HSEsol run on Rh3Si(101) slab in I4/mcm, 4.3-Å-thick slab finished: theoretical electronic band gap = 0.00 eV
DFT-r2SCAN run on RhRu5, (100) thin film, ~12 Å slab cut parallel to {10-11} of the hexagonal parent structure, with Ni occupying the outermost Ru sites finished: theoretical electronic band gap = 0.00 eV
HLE16 run on hafnia in Pca21 finished: theoretical electronic band gap = 4.45 eV; vs experiment: HfO2 (phase not stated): band gap 5.8 eV
DFT-PBEsol run on NiIr4(10-11) slab in R-3m, 9.3-Å-thick slab finished: theoretical electronic band gap = 0.00 eV
DFT-HSE06 run on NiPdFe(100) slab in I4mm, 3.9-Å-thick slab finished: theoretical electronic band gap = 0.00 eV
HISS run on WNi2 in Immm finished: theoretical electronic band gap = 0.00 eV
SOGGA run on Ta2MnF12 in P-1, two-dimensional structure, number of layers: 2 finished: theoretical electronic band gap = 2.65 eV
DFT-r2SCAN run on Al3Ir(100) slab in P42/mnm, 13.1-Å-thick slab finished: theoretical electronic band gap = 0.00 eV
DFT-HSE06 run on SnGeSe3 in P21/c, two-dimensional structure, 1L finished: theoretical electronic band gap = 2.19 eV
DFT-HSE06 run on Al2AsSb in Pmc21, (010) surface, 21.7 Å film finished: theoretical electronic band gap = 1.31 eV
HISS run on PdZr6Se2, (10-10) thin film, thickness ≈ 13 Å, indices referred to the ordered cell, Hf substituted for the outermost Zr finished: theoretical electronic band gap = 0.00 eV
DFT-HSE06 run on CoLaSr(001) slab in Cmcm, 3.9-Å-thick slab finished: theoretical electronic band gap = 0.00 eV